Simulation summary

[r²SCANh] Ge7Si [P-43m]: calculated least direct gap = 1.23 eV, calculated band gap with spin-orbit coupling = 0.83 eV, density = 5.01 g/cm³, energy above competing phases = 3 meV/atom
[r²SCAN+U] Mn3O4 [I41/amd]: calculated least direct gap = 1.47 eV
[hybrid DFT (HSE06)] cristobalite-type BAsO4: calculated least direct gap = 7.30 eV, calculated band gap with spin-orbit coupling = 6.86 eV
[r²SCAN+rVV10] BiCuOSe [P4/nmm]: calculated least direct gap = 0.70 eV
[hybrid DFT (HSE06)] CuInS2 [P3m1]: calculated least direct gap = 1.61 eV; vs measured: CuInS2 (chalcopyrite, I-42d): band gap = 1.5 eV (298 K)
[hybrid DFT (HSE06)] PtGeTe [P213]: calculated least direct gap = 0.82 eV
[hybrid DFT (HSE06)] MoTeSe [Pbca]: calculated least direct gap = 1.67 eV, density = 6.56 g/cm³, energy above competing phases = 11 meV/atom
[hybrid DFT (HSE06)] Li2CaSn2Te4 [R-3m]: calculated least direct gap = 1.57 eV, calculated band gap with spin-orbit coupling = 1.38 eV
[hybrid DFT (HSE06)] BaY2(O2)F6 [C2/m]: calculated least direct gap = 5.36 eV
[hybrid DFT (HSE06)] Cu3Pd2PtO6 [Pmna]: calculated least direct gap = 2.96 eV
[r²SCANh] K2CdGeSe2S2 [Fmm2]: calculated least direct gap = 3.23 eV, calculated band gap with spin-orbit coupling = 3.10 eV, density = 3.84 g/cm³, energy above competing phases = 14 meV/atom
[hybrid DFT (HSE06)] YAH (YAlO3): calculated least direct gap = 5.70 eV, calculated band gap with spin-orbit coupling = 5.35 eV